Compound & Space group & Case & Theory & Remark & Result \\
\hline
perovskite SrZrO$_{3}$ with 1 substitutional Ga_Zr and 1 interstitial H in 8 formula units & - & lowest arrangement found, stress-free, space group P1, pseudocubic axes a ≤ b ≤ c & LDA & not checked against measurements; the cell is polar, so this may be a frozen ferroelectric's response; includes local shifts around the defects & point-charge polarization with formal ionic charges 1.6 μC cm⁻² \\
anatase TiO$_{2}$ & - & N-on-O substitution, net spin 1 μB at charge +2 and 0 μB at charge +1, in a metastable form at charge +2 & HISS + one-dimensional multiphonon theory with HSE06 coupling & one charge is never the lowest (negative U); other routes probably dominate; such values missed their lab check badly, and real capture can be far faster & electron capture cross section by direct multiphonon emission at room temperature for the defect in charge state +2 1e-16 cm² \\
the gas-phase ligand exchange RuOF4 + SiH(CH3)3 → RuH(O)F3 + SiF(CH3)3 & - & - & CCSD(T)//ωB97X-D3(BJ) & not checked against measurements; a species has a lower, rearranged form & enthalpy of reaction at 298 K -197.6 kJ mol⁻¹ \\
amorphous In-Zn oxide (In:Zn = 1:5) & - & O atom (bonded to 4 Zn; 3.42 Å from the defect) at interstitial H (charge -1; as a hydroxyl; nearest metals Zn at 2.2 Å, Zn at 2.3 Å, Zn at 2.4 Å, Zn at 2.4 Å and Zn at 2.5 Å) & r²SCAN & not checked against measurements; a learned potential made the glass; metals trap two of the electrons, and in HSE06 such forms are almost never as stable as charge +1; includes a lasting rearrangement of the glass; without the cell's charged background, about 0.2 eV higher per unit of positive charge; with the core hole its sign may differ & initial-state contribution to the O 1s binding energy shift from the average over O atoms in the defect-free film 0.22 eV; initial-state contribution to the O 1s binding energy shift, referenced to the same atom with no defect present 0.02 eV \\
hydroxylated α-Al$_{2}$O$_{3}$(0001) slab bearing 15.3 bridging OH per square nanometer of surface & - & band of the rock of CH3 bonded to C (mixed with the twist of CH2 bonded to C and Zn; wag of CH2 bonded to C and Zn; the lower in wavenumber of 2 such; 2 modes per cell) at the reacting site after the step O-SiMe3* + ZnEt2 → O-ZnEt* + SiMe3Et (earlier: SiMe3(NMe2) binds at O-H and loses NMe2 as HNMe2), 1.4 nm² cell & r²SCAN+rVV10 & such values missed their lab check in r2SCAN+rVV10; the product may have lower forms & lowest harmonic frequency in the band 937 1/cm; harmonic frequency ω of the band's highest-frequency mode 958 1/cm \\
0.25 ML O(hcp)/Ru(0001)-(2×2) & - & intact adsorbed C2H2, coverage 0.99 per nm² & r²SCAN on r²SCAN+rVV10 geometries & - & electron work function (EWF) with adsorbate 4.91 eV \\
fluorinated β-Ga2O3(010), with 11.6 F per nm² & - & ligand transfer F* + SiHCl(CH3)2 → H* + SiFCl(CH3)2, which hands H to a top Ga atom (originally bonded to 3 F and 2 O), 1.37 nm² cell & ωB97M-V//r²SCAN+rVV10 & r2SCAN+rVV10 missed its lab check on barriers; a more strongly bound state lies off this path; the surface is metastable, as it has a lower form & overall barrier including desorption (largest rise from any state to a later one) 0.98 eV \\
wurtzite AlN & - & defect pair of an Y-on-Al substitution and a Ge-on-Al substitution, charge 0, spin 1/2, about C1 symmetry, nucleus: Y with 5 N at 2.16 to 2.93 Å, part of the defect, 2.92 Å from the atom with the most spin & r²SCAN on HSE06 geometries & this charge is never the stable one; the isotropic part lacks core polarization & ⁸⁹Y isotropic hyperfine coupling constant -14.2 MHz; A$_{dip}$(⁸⁹Y) (A∥ = A$_{iso}$ + 2A_dip) -6.64 MHz \\
wurtzite GaN & - & defect pair of a Mn-on-Ga substitution and a Be-on-Ga substitution, charge -1, spin 2, about Cs symmetry, nucleus: Ga with 4 N at 1.92 to 1.96 Å, 3.23 Å from the atom with the most spin, mean of 2 alike & HSE06 & the isotropic part lacks core polarization & isotropic hyperfine parameter a(⁶⁹Ga) 9.04 MHz; b(⁶⁹Ga) (axial hf term, A∥ = a + 2b) 0.66 MHz \\
Br-terminated Ge(100)-(2×1), one Br per dimer atom & - & etch step (*Ge)2(*GeBr)GeBr + F(g) → (*Ge)2GeBrF + *GeBr• (F• breaking the Ge-Ge dimer bond), 1.28 nm² cell & r²SCAN+rVV10 & its electronic state is in doubt; the saddle covers only a later part of the step & zero-point vibrational energy correction to the reaction barrier from the path's starting geometry -0.01 eV; ZPE correction to E$_{TS}$ (referenced to separated reactants) 0.04 eV \\
gas-phase ligand exchange Rh(hfac)(CO)2 + Si2H6 → RhH(CO)2 + CF3C(O)CHC(CF3)OSiH2SiH3 & - & hfac: hexafluoroacetylacetonate & r²SCAN-D4//ωB97X-D3(BJ) & not checked against measurements & enthalpy of reaction at 298 K 140.2 kJ mol⁻¹ \\
zincblende ZnTe & - & C-on-Te substitution, charge -2, no free-carrier scattering, 1e20 defects/cm³ & r²SCAN + T-matrix and Boltzmann transport & this method missed its lab check on dopants that give free carriers & lattice thermal conductivity at room temperature with defect scattering from the mass difference only 14.7 W/(m·K) \\
WO$_{3}$ in non-crystalline form & - & reaction W-O + H2O → W-OH + H-O of one molecule with one W-O bond, at one 1.69 Å bond picked as typical, with the attacked W bonded to 5 O, and the leaving O to 1 W & PBE0-D3(BJ) on r²SCAN+rVV10 geometries & a learned potential made the glass; its cells are open ones, with large voids & computed band gap E$_{g}$ at Γ of the pristine host (no molecule present) 4.51 eV; computed supercell band gap at Γ with the unreacted molecule nearby 4.52 eV \\
fluorine-terminated m-HfO$_{2}$(001) with a bridging F density of 7.6 nm⁻² & - & surface Hf atom (bonded to 4 O and 2 F, and to C of the adsorbate; 1.0 Å below the adsorbate-free surface's top heavy atom) beside intact adsorbed Ru(EtCp)2, coverage 0.95 per nm² & r²SCAN ΔSCF on r²SCAN+rVV10 geometries & its lab check passed, but had no case like this; one of several forms of this termination; the surface is metastable, as it has a lower form; less sure, as electrons probably drifted into a level that the hole pulls down; less sure for a transition metal in a compound & Hf 4f7/2 BE shift from the substrate signal -0.01 eV; final-state contribution to the Hf 4f7/2 core-level shift relative to the substrate peak 0.02 eV \\
layered hexagonal ZnO doped with 8.33 cat% Ca, held flat & - & clamped to the wurtzite phase's (0001) plane at -1% biaxial strain, one quasi-random Zn44Ca4O48 cell & r²SCAN & not checked against measurements & ΔE relative to the wurtzite film 265.7 meV per formula unit \\
α-Ga2O3 (R-3c) with Ta on 6.25% of the Ga sites (2.6×10²¹ cm⁻³) & - & periodic array of neutral dopants, at the undoped r2SCAN lattice, no spin-orbit coupling & TASK on r²SCAN geometries & not checked against measurements; one dopant per cell can't show mixed charge states; dopant states pin the Fermi level, so the carrier count is an estimate & free-electron count per dopant 0.10 \\
C migration along the Σ9 (221)[1-10] symmetrical tilt grain boundary in fcc Ag & - & - & RPBE & the same calculation in r2SCAN missed its lab check & interstitial C migration energy along [1-10] 0.18 eV; interstitial C migration energy along [11-4] 0.59 eV \\
fluorinated wurtzite ZnO(10-10) with 11.9 F per nm² & - & surface Zn atom (bonded to 2 F and O, and to F of the adsorbate; 1.1 Å below the adsorbate-free surface's top heavy atom) beside reacted WF6 (split into F5W (on O and Zn) and F (on Zn)), coverage 0.75 per nm² & HSE06 ΔSCF on r²SCAN+rVV10 geometries & its lab check passed, but had no case like this; the surface is metastable, as it has a lower form; other products may be lower & Zn 2p3/2 BE shift from the substrate signal 0.44 eV \\
bixbyite In$_{2}$O$_{3}$ & Ia-3, cubic & defect pair of an In vacancy defect and a Mo-on-In substitution, on the In site with 6 O neighbours at a mean 2.19 Å and the In site with 6 O neighbours at a mean 2.19 Å, net spin 1 μB at charge +3 and 0 μB at charge +2 & r²SCAN & one charge is never the lowest (negative U); a lower electronic state was found; from an extrapolated curve; such values missed their lab check & relaxation energy in charge state +3, from the equilibrium geometry of charge state +2 1.08 eV; S (q = +3, from the q = +2 geometry) 33 \\
amorphous InGaZnO4 & - & reaction Ga-O + H2O → Ga-OH + H-O of one molecule with one Ga-O bond, lowest found in a search over such bonds & r²SCAN on r²SCAN+rVV10 geometries & barely checked against measurements; a learned potential made the glass; probably about 0.2 eV too low, to judge by coupled cluster on molecules; the search is unsure in glasses with a metal; the molecule may have easier ways to react; a higher saddle may lie on the way & TS energy (relative to the isolated molecule and bare glass) -0.06 eV \\
initially bare Si(111), with adatoms and rest atoms (2×2), then modified (added H: 1.3 per nm²) & - & recoil ejection of SiH from the surface, kick along the outward normal to the group SiH as a whole, which has 3 Si-Si bonds to the surface and whose Si lies 1.49 Å below the highest atom, 1.54 nm² cell at 0 K, one trajectory after a recoil of 9.114 eV & r²SCAN molecular dynamics & - & rise in potential energy 96.69 fs into the simulation 8.15 eV \\
gaseous Sn(dmamp) & - & name: (1-dimethylamino-2-methyl-2-propoxo)tin & binary-encounter-Bethe (BEB) theory on G0W0 levels//ωB97X-D3(BJ) & not checked against measurements & Maxwellian-averaged ionization rate coefficient at an electron temperature of 2 eV 2.7e-15 m³/s; Maxwellian-averaged ionization rate coefficient at an electron temperature of 3 eV 1.2e-14 m³/s; Maxwellian-averaged ionization rate coefficient at an electron temperature of 5 eV 5e-14 m³/s; Maxwellian-averaged ionization rate coefficient at an electron temperature of 10 eV 2.1e-13 m³/s \\
CH$_{2}$ adsorbed on Mo(110) with a precoverage of 1.8 CH$_{2}$CHCHCH$_{2}$ nm⁻² & - & 1.12 nm² cell & RPBE//rev-vdW-DF2 & the same calculation in rev-vdW-DF2 missed its lab check on clean surfaces; the layer has a lower arrangement that the search missed & formation energy relative to CH$_{4}$(g) and H$_{2}$(g) 0.75 eV; E$_{ads}$ − E$_{ads}$(clean surface), positive if weaker 0.04 eV \\
alpha-quartz SiO$_{2}$ & - & defect pair of the Na interstitial and a N-on-O substitution, charge +1, spin 1/2, about C1 symmetry, nucleus: Si with 3 O at 1.59 to 1.63 Å and 1 N at 1.72 Å, 1.72 Å from the atom with the most spin & DD-PBE0 on HSE06 geometries & - & spin-up minus spin-down electron count in the atom's Voronoi cell 0.006 electrons \\